Simulation summary

crystal	symmetry	functional	result
hexagonal Zr$_6$NiSe$_2$	P$\bar{6}$2m	r2SCAN meta-GGA	interband ε2 (0.5 eV) 66; interband ε2 (0.75 eV) 40; interband ε2 (1 eV) 40; interband ε2 (1.25 eV) 39; interband ε2 (1.5 eV) 33; interband ε2 (2 eV) 22
tetragonal Rh$_4$Ir$_4$Pt	I4/mmm	r2SCAN meta-GGA	interband ε2 (3 eV) 16; interband ε2 (5 eV) 4.1
monoclinic La$_3$Ni$_2$Ge$_4$	C2/m	r2SCAN meta-GGA	interband ε2 (3 eV) 12; interband ε2 (5 eV) 9.9
tetragonal La$_3$PdIn$_{11}$	P4/mmm	r2SCAN meta-GGA	interband ε2 (3 eV) 8.4; interband ε2 (5 eV) 7.3